Calculated properties

CuIn2AsSe2 in I-4m2 by r2SCANh => computed lowest direct bandgap 0.43 eV, theoretical density 5.66 g cm⁻³, E_hull (compound itself excluded from the hull) 9 meV atom⁻¹
Ag12Au4Te7Se in R32 by DFT-r2SCAN => formation energy -0.11 eV per atom
BiGaO3 in Pcca by DFT-HSE06 => computed E_g 3.08 eV
Zr2Mn3Fe in Ama2 by DFT-r2SCAN => theoretical density 6.96 g cm⁻³, E_hull (compound itself excluded from the hull) 70 meV atom⁻¹, E_coh 4.40 eV per atom, electronic density of states at the Fermi level N(E_F) 0.88 per eV per atom